Calculated properties

RbK2OsO4(100) (#119), 9.5 Å film by r²SCAN (remark: doubtful: the reference from which the result counts may be unsound) → surface formation energy 0.5 J/m^2
CrRh8(100) (#139), 8.0 Å film by HISS → theoretical E_gap 0.0 eV
Ca3Pt3Ni2PdGe6 (F222) by r²SCAN → E_form -0.7 eV per atom
Ta15BiGa8C8 (#156) by TM → DOS within ~0.4 eV of EF 0.355 states/eV per atom
In2S (P31m), (10-10) surface, 5.7 Å film by HSE06 → theoretical Eg^dir 0.881 eV
TiMoC2(10-10) (#166), 3.5 Å film by HSE06 (remark: doubtful: it includes the strain energy of another functional's geometry) → surface formation energy 2.9 J/m^2
Ag8Sn(001) (#139), 8.1 Å film by LDA (remark: doubtful: it includes the strain energy of another functional's geometry) → surface formation energy 1.2 J/m^2
Al3NP2 (#156) by LAK → theoretical largest Eg near the Fermi energy 0.873 eV, theoretical HOMO-LUMO energy gap ΔEHL 0.873 eV
Ba2GeNAs(010) (#11), 4.2 Å film by r2SCAN+SOC (remark: doubtful: it includes the strain energy of another functional's geometry) → surface formation energy 0.4 J/m^2
PtGaAl4(110) (#141), 4.2 Å film by r2SCAN+SOC → surface formation energy 1.3 J/m^2
ZrZn3 (#194), Nb_Zr, 1 in 6 by optB88-vdW → DOS within ~0.4 eV of EF 0.405 states/eV per atom
GaAl2B2As5 (R3m), (11-20) surface, 3.8 Å film by PBEsol → ionisation energy 5.4 eV
NbW5Mo2 (#139), Sc_Nb, 1 in 4 by r²SCAN → lattice parameter along the a axis 6.358 Å, unit-cell edge length c 6.358 Å, mean distance between the dopant and its 8 nearest neighbours 2.779 Å, change in cell volume per atom 0.101 %
Ca2Zn3In (#8) by HISS → DOS within ~0.4 eV of EF 0.366 states/eV per atom
Ba2AuN2 (C2/c) by r2SCAN+D4 → E_form -0.7 eV per atom
ordered In0.125Al0.875N (#6), Si_N (site 5 of 8), 1 in 16 by HSE06 → substitution energy E_sub 8.8 eV
HfGe2(0001) (#180), 7.0 Å film by LDA → theoretical E_gap 0.0 eV [expt.: bulk HfGe2 (Cmcm): band gap = 0 eV (a metal, no gap)]
PVS4 (#12), freestanding sheet, 1 layer by HSE06+D3(BJ) (remark: doubtful) → theoretical E_gap 1.0 eV
NaBC (P-6m2) by GW (G0W0@r2SCAN) → theoretical E_gap 1.1 eV
TaWMo2 (#71) by PBEsol → lowest optical phonon frequency at Γ (imaginary shown as negative) 171.8 cm^-1
hedyphane (Ca2Pb3As3O12Cl) by HSE06 → E_form -1.8 eV per atom
V3Si2 (#127) by MS1 → DOS within ~0.2 eV of EF 0.725 states/eV per atom
LaRh2 (P63/mmc), (10-10) surface, 13.9 Å film by r²SCAN → DOS within ~0.2 eV of EF 0.858 states/eV per atom
RuRh3(100) (#139), 7.5 Å film by r²SCAN → DOS within ~0.2 eV of EF 1.646 states/eV per atom